crystal & symmetry & system & theory & remark & result \\
\hline
Li2AgCl3 & Immm & - & GGA-PBE & - & theoretical smallest direct gap 3.658 eV \\
Na2GeO3 & Cmc21 & biaxially strained by +1.5% in the (001) plane & GGA-PBEsol & - & hole mass (harmonic mean over directions) 3.280 m_e; energy relative to the unstrained cell 2.194 meV/atom; mean in-plane stress, positive in tension 1.697 GPa \\
PbGe7 & Pmm2 & - & GGA-PBE & - & lowest optical phonon at the zone centre (negative if imaginary) 26.86 cm⁻¹ \\
SrAg2Si2 & I4/mmm & +1% biaxial strain in the (001) plane & PET-MAD-S 1.6 (machine-learned potential) & without LO-TO splitting & highest zone-center phonon frequency 406 cm⁻¹ \\
CuBi2TiO6 & P4mm & - & LDA & - & theoretical band gap 0.00 eV \\
Sn2InAl3O8 & Cm & - & SevenNet-0 (machine-learned potential) & - & formation energy -2.16 eV per atom \\
Li2Pb & Fm-3m & - & GGA-PBEsol & without LO-TO splitting & highest zone-center phonon frequency 269 cm⁻¹ \\
Nb2WMoS8 & Cm & -4.5% uniaxial strain along [001] & PBE+D3(BJ) & - & volume 17.4 Å³ per atom \\